Calculated properties

According to RPBE//r2SCAN+rVV10, the reaction AsH2* + H* → AsH* + H2(g) (elimination from an adsorbed fragment; the group's H leaves with the other site's H) at two bonded surface atoms (Si-AsH2 and Si-H) on otherwise H-terminated Si(110) (calculated in a cell of 1.25 square nanometers) (remark: not checked against measurements) has a reaction energy (to the separated products, at the best site found) of 1.10 eV.
According to ωB97M-V/SMD//B3LYP-D4 with no outer waters, [Cr(HO2)3(H2O)3](aq) (octahedral, quartet, ligand bound by 3 O, protonated at O ×3; ligand, in any protonation state: peroxide) has a q_IAO(Cr) of 1.45 e, an average HO2 ligand charge (IAO) of -0.58 e, an average H2O ligand charge (IAO) of 0.10 e, a net atomic charge of the most positive H from IAO population analysis of 0.433 e and an electron spin population at the chromium centre of 2.93.